KAlTe2 [I4/mcm], (110) surface by band alignment in G0W0 (on r²SCAN's bands) (remark: about 2.2 eV less on a face of like energy) -> height of the G0W0 conduction band minimum above the proton reduction level at pH 7 2.70 eV
MoYN2 [#62] by PBEsol -> shear modulus G 153 GPa, Young's modulus 379 GPa